First-principles data

* CoPtZnAl (F-43m): r2SCAN ε1 at 633 nm -13, dielectric loss factor ε″ at 633 nm wavelength 28
* Pt5Sb (Cmmm): r2SCAN shortest Pt–Pt bond length 2.78 Å, dNN(Pt–Sb) 2.79 Å